Calculated properties

Pca2₁ Hf$_{0.25}$Zr$_{0.75}$O$_{2}$ with 6.25% Ca on cation sites, compensated by vacancies on 3.12% of O sites, zero stress, one Zr$_{23}$Hf$_{7}$Ca$_{2}$O$_{62}$ special quasirandom structure (SQS); PBEsol (remark: not checked against measurements); cell parameter a 5.257 angstrom; b lattice parameter 5.047 angstrom; unit-cell parameter c 5.105 angstrom